Calculated properties

When NbSn in C2/m, monoclinic (without spin polarization) is calculated with r2SCAN meta-GGA, the density is 8.12 g/cm³, the cohesive energy is 4.94 eV/atom and the states at Fermi level is 0.745 per eV per atom.